Simulation summary

At the r2SCAN+U+rVV10 level, tetragonal CrTl<sub>4</sub>Br<sub>6</sub> (P4/mnc) shows a principal EFG component V<sub>zz</sub> at the Tl site of 5.23 ×10²¹ V/m², an asymmetry parameter of the electric field gradient at Tl of 0.72, a principal EFG component V<sub>zz</sub> at the Cr site of 8.10 ×10²¹ V/m², an asymmetry parameter of the electric field gradient at Cr of 0.00, a Cr quadrupolar coupling magnitude of 29.4 MHz and a highest NQR transition frequency for Cr of 14.7 MHz.